Computed values

Q: What does r2SCAN meta-GGA give for Zn substituting for Ga (site 2 of 2) in YGa2N3 (P3m1) (1 in 8)?
A: The computed largest spacing between adjacent energy levels near the Fermi level is 1.411 eV and the computed E_gap (HOMO-LUMO) is 0.000 eV.

Task: estimate the PBE+D3(BJ) result for InAlO3 (R3m).
Answer: computed largest spacing between adjacent energy levels near the Fermi level 2.051 eV and computed E_gap (HOMO-LUMO) 2.051 eV